First-principles data

At the PET-MAD-S 1.6 (machine-learned potential) level, ScPt2Zn3 in P6/mmm (+1% biaxial strain in the (0001) plane, other dimensions held) (remark: without LO-TO splitting) shows a highest zone-center phonon frequency of 286 cm-1.
According to r2SCAN+D3(BJ), Ba2SrZn3O6 in C2 has a static dielectric constant of 12.9.